Calculated properties

BaSr2S3 (P-3m1)
functional: DFT (r2SCAN)
remark: without LO-TO splitting
highest zone-center phonon: 259 cm-1